magnesium zirconium oxide Mg2ZrO4 [Imma], +2% axial strain in the [010] direction by DFT-PBE => calculated min. direct gap 3.957 eV
Ta3NbO10 [Pm], +3.6% biaxial strain in the (001) plane by PBE0@PBE => calculated min. direct gap 5.340 eV
ordered MgS0.5Se0.25Te0.25 [Cmmm] by DFT-PBEsol => calculated min. direct gap 1.190 eV
ordered Sn0.5Ge1.5SiN4 [Pm] by HSE06@PBE => calculated min. direct gap 3.745 eV
ordered PbS0.5Se0.25Te0.25 [Pmmm] by DFT (r2SCAN) => calculated min. direct gap 0.440 eV
4H-carborundum [P6_3mc], under biaxial strain of -2.4% in the (0001) plane by GW (G0W0@PBE) => calculated min. direct gap 4.232 eV [measured: unstrained SiC (3C, F-43m): smallest direct gap = 6.0 eV (298 K)]
Ba6SiGeO10 [I-42m], -0.5% biaxial strain in the (110) plane by DFT (r2SCAN) => calculated min. direct gap 3.921 eV
LuGa2AlO6 [R3] by HSE06@PBE => calculated min. direct gap 5.361 eV